crystal	space group	system	theory	remark	ΔE_f [eV atom⁻¹]	observed
NaMgGa8	C2/m	-	PET-MAD-S 1.6 (machine-learned potential)	-	-0.11	-
NbWO5	I4mm	-	r2SCAN	doubtful: it includes the strain energy of another functional's geometry	-2.39	-
titanium monoaluminide (TiAl)	Pmmm	ordered variant in Pmmm	SCAN	doubtful: it includes the strain energy of another functional's geometry	-0.22	TiAl (P4/mmm): formation enthalpy = -72.4 kJ/mol (from fcc Al and alpha-Ti)
ordered Hf0.5Ti0.5Ge	Pmma	-	LAK	doubtful: it includes the strain energy of another functional's geometry	-0.34	-
indium mononitride (InN)	-	-	PBEsol	-	-0.01	formation enthalpy = -4.2 kcal/mol (298 K)
BaZn2F6	P-3m1	-	RPBE	doubtful: it includes the strain energy of another functional's geometry	-2.51	-
TaPb2CGe2	P3m1	-	r2SCAN	doubtful: it includes the strain energy of another functional's geometry	0.76	-
MgRhP2	R3m	-	SevenNet-l3i5 (machine-learned potential)	-	-0.18	-